Calculated properties

r²SCAN run on BaGa intermetallic (space group P6_3/mmc), (11-20) face, 8.4-Å-thick slab finished: E_vac − E_F = 2.83 eV
PBEsol run on tantalum telluride Ta2Te3, substitutional chlorine impurity at the tellurium site (ClTe) (site 2 of 3) in a sheet, site fraction 1/18 finished: E_vac − E_F = 4.61 eV
r²SCAN+rVV10 run on Rh8Ni intermetallic (space group I4/mmm), (110) face, 11.3-Å-thick slab finished: E_vac − E_F = 5.20 eV
HSE06 run on Rh2Sn intermetallic (space group Pnma), (001) face, 8.0-Å-thick slab finished: E_vac − E_F = 4.56 eV
MGGAC run on MgLaPt2Al2 (space group P-3m1), (10-10) surface, 11.4 Å film finished: E_vac − E_F = 4.38 eV
HSE06 run on Nb8Ru intermetallic, (101) slab, film thickness ~9 Å, {310}-oriented with respect to the parent cubic axes, Zr in place of the outermost Nb finished: E_vac − E_F = 3.17 eV
HSE03 run on Co2PtTe6 (space group P-31m), (11-20) surface, 6.7 Å film finished: E_vac − E_F = 5.21 eV
TPSS run on Sc2S3, Bi substituting for S (3-fold site) in a sheet, 1 in 21 (remark: doubtful) finished: E_vac − E_F = 5.42 eV